CrSnTe<sub>3</sub> (No. 11) by r2SCAN+rVV10 → magnetisation μ<sub>0M</sub> 0.24 T, spin polarization at the Fermi level 16 %
AlGaSn<sub>2</sub>Sr<sub>3</sub> (No. 44) by DFT (r2SCAN) (remark: metallic, and in good metals electrons carry most of the heat) → B/G 1.38, compressional wave velocity 4.16 km/s, shear sound velocity 2.53 km/s, v<sub>m</sub> 2.79 km/s, Debye temperature 263 K, minimal lattice thermal conductivity (k<sub>min</sub>) 0.51 W/(m K)
LaOS<sub>2</sub>Sn (No. 129) by DFT (r2SCAN) → incompressibility 61 GPa
BaBr<sub>8</sub>TcTl<sub>2</sub> (No. 10) by r2SCAN+rVV10 shifted to the HSE06 gap → zero-frequency electronic refractive index 2.19, high-frequency dielectric constant 4.80, refractive index at a wavelength of 589 nm 2.71, Δn (long-wavelength limit) 0.198, 589 nm birefringence 0.797, absorption threshold for vertical transitions at α = 1 μm⁻¹ 1.98 eV
Sr2NiRh4As3 (P-4m2) by DFT (r2SCAN) → size of the Ni NMR quadrupolar coupling C<sub>Q</sub> 9.84 MHz, highest NQR transition frequency for Ni 4.92 MHz
ordered Tl<sub>2</sub>Te<sub>0.5</sub>Se<sub>2.5</sub> (No. 87) by hybrid DFT (HSE06) → calculated band-gap energy 0.00 eV
Cl<sub>6</sub>LiNpTl (No. 163), Mössbauer hyperfine parameters of 237Np by DFT (r2SCAN) → Np isomer shift relative to NpAl<sub>2</sub> -5 mm/s
Na2Sc3Cl8 (Cm) by DFT (r2SCAN) → 3d orbital population per Sc atom (occupied states) 1.6, scandium 3d band centre (filled states only, valence band top at zero) -2.85 eV, 3p orbital population per Cl atom (occupied states) 5.5, chlorine 3p band centre (filled states only, valence band top at zero) -5.64 eV
BaGa<sub>2</sub>O<sub>14</sub>P<sub>4</sub> (No. 2) by DFT (r2SCAN) → B/G 1.30, compressional wave velocity 5.93 km/s, shear sound velocity 3.66 km/s, v<sub>m</sub> 4.03 km/s, Debye temperature 510 K, minimal lattice thermal conductivity (k<sub>min</sub>) 1.3 W/(m K)
BrCe<sub>3</sub>O<sub>4</sub> (No. 63) by r2SCAN+U → bromine electric field gradient (V<sub>zz</sub>) 5.19 ×10²¹ V/m², quadrupole asymmetry parameter for bromine 0.90, size of the Br NMR quadrupolar coupling C<sub>Q</sub> 38.8 MHz, highest NQR transition frequency for Br 21.8 MHz
CaCuLaS<sub>3</sub> (No. 62) by DFT (r2SCAN) → effective mass of electrons 1.10 mₑ
Sr4GaNbO8 (P21/c) by DFT (r2SCAN) → size of the Nb NMR quadrupolar coupling C<sub>Q</sub> 19.3 MHz, highest NQR transition frequency for Nb 3.11 MHz